At the r2SCAN level, ordered In0.6Al0.4P0.6As0.4 (Imm2) (with the lattice vectors of In3Ga2P3As2) shows a mean distance to the closest neighbouring atom of 2.481 Å and an avg. NN distance at the Al site (4 neighbors) of 2.437 Å.
At the HSE06 level, InPO4 (I-4) shows a calculated energy gap of 5.37 eV. When InPO4 (orthorhombic, Cmcm) is measured, the band gap is 4.5 eV.
At the r2SCAN level, ordered SrMgSi0.25Ge0.75 (Pm) shows a calculated energy gap of 0.28 eV.
At the r2SCAN level, YNaS2 (P2/m) shows a mean electronic dielectric constant ε_∞ of 4.519 and a long-wavelength index of refraction (isotropic average) of 2.126.